First-principles data

Within r2SCAN+rVV10, chromium at the indium position (CrIn) (11-fold site) in intermetallic Ni2In3 [P-3m1] (1 in 18) is found to have a substitution energy of 1.06 eV.